DFT results

monoclinic Mg8Mo15O32Zn (Cm)
functional: r²SCAN+U
volume per atom: 12.0 A^3/atom

Zr36Ni11SnN12 (Pmm2)
functional: DFT-r2SCAN
volume per atom: 16.4 A^3/atom

hexagonal As2BaTh (P63/mmc)
functional: DFT-r2SCAN
volume per atom: 31.9 A^3/atom

monoclinic HfMgPd2Zn (C2/m)
functional: DFT-r2SCAN
volume per atom: 16.6 A^3/atom

tetragonal Gd2LuMg2NO11Si3 (I-4)
functional: DFT-r2SCAN
volume per atom: 11.1 A^3/atom

rhombohedral H3LiNO3P (R3)
functional: DFT-r2SCAN
volume per atom: 10.1 A^3/atom

monoclinic Ag2Ca6SnTe3 (C2/m)
functional: r²SCAN+rVV10
volume per atom: 31.6 A^3/atom

trigonal BaO16Sb2V4 (P-3)
functional: r²SCAN+rVV10
volume per atom: 14.6 A^3/atom

trigonal CsHf3N6Y2 (P-3m1)
functional: DFT-r2SCAN
volume per atom: 14.4 A^3/atom

tetragonal Dy3IO4 (P4/mmm)
functional: DFT-r2SCAN
volume per atom: 17.9 A^3/atom

monoclinic Cd4HgSe4Te2Zn (C2)
functional: r²SCAN+rVV10
volume per atom: 29.3 A^3/atom

Mn(SeO3)(SeO4) (P-3)
functional: r²SCAN+U+rVV10
volume per atom: 12.8 A^3/atom